Simulation summary

| crystal | case | method | remark | result |
|---|---|---|---|---|
| a-In–Ga–Zn–O with cation ratio In:Ga:Zn = 4:1:1 | In atom (bonded to 5 O at 2.08 to 2.17 Å) (the higher in coupling of 2 such), quenched sample no. 2, free of defects | HSE06 on r2SCAN geometries | such values missed their lab check, which had only other elements; a learned potential made the glass | quadrupole coupling C_Q of ¹¹⁵In 281 MHz |
| Ce:HfO2 in the non-polar Pbcn phase, 3.12% Ce on cation sites | stress-free, Hf31CeO64 SQS supercell, one configuration | r²SCAN | not checked against measurements | calculated band gap (counting any defect levels) 2.57 eV |
| Ta-doped Σ13 (31-40)[0001] symmetric tilt grain boundary in hcp Ru | on the Ru site under the strongest compression, 1 solute/0.83 nm² | r²SCAN | this method missed its lab check | segregation energy from a substitutional site in bulk Ru (negative if bound) -0.18 eV |
| Ir-for-Pd substitution in suspended single-layer penta-PdSe2 | - | HSE06 | such values missed their lab check | transition level above valence band (+1/0) -0.25 eV; transition level below conduction band (+1/0) 2.46 eV; transition level relative to the vacuum level (+1/0) -6.23 eV; transition level above valence band (0/-1) 1.43 eV; transition level below conduction band (0/-1) 0.78 eV; transition level relative to the vacuum level (0/-1) -4.54 eV |